Calculated properties

| crystal | space group | case | functional | remark | surface energy per unit area [J m⁻²] |
|---|---|---|---|---|---|
| Nb6O(131) | No. 12 | - | PBEsol | - | 2.32 |
| Nb14InLi13O28(10-11) | No. 143 | - | r2SCAN | may be polar | 1.49 |
| Y2NiHfO6 | P21/c | (101) surface | r²SCAN+U | - | 1.53 |
| Ca7LiTe8F48(100) | No. 107 | - | r2SCAN | - | 0.20 |
| AcY2SeS3(023) | No. 63 | - | r2SCAN | - | 0.68 |
| Al4Pd3Ge(10-11) | No. 160 | - | r2SCAN | - | 1.37 |
| Sr4Ti3GeO12 | R-3m | (10-11) surface | r2SCAN | - | 1.46 |
| Ti3MnSr4O12(211) | No. 229 | - | r²SCAN+U | - | 1.30 |
| Hf23UCO23N16(010) | No. 6 | - | r2SCAN | - | 1.32 |
| B2 IrAl | Pm-3m | (210) surface | r2SCAN | - | 2.38 |
| Ba3Pd2 | Pnnm | (010) surface | r2SCAN | - | 0.34 |
| Bi2Ba3O(151) | No. 63 | - | r²SCAN+rVV10 | perhaps lowered by a distortion | 0.57 |
| Sn2InCuPt2Ti3(132) | No. 44 | - | r2SCAN | may be polar | 1.82 |
| Ga2Pd2Ca(001) | No. 129 | - | r2SCAN | - | 1.06 |
| BeRuZrSi(311) | No. 216 | - | PBEsol | may be polar | 1.83 |
| Ta3GaAg3KO12(11-1) | No. 11 | - | r2SCAN | - | 1.02 |